First-principles data

Formula	Space group	Case	Theory	Remark	Near-Fermi-level density of states (DOS, window half-width ≈ 0.2 eV) [states/eV per atom]
MoO6W	P4/mmm	at 4 GPa	PBEsol	doubtful	0.081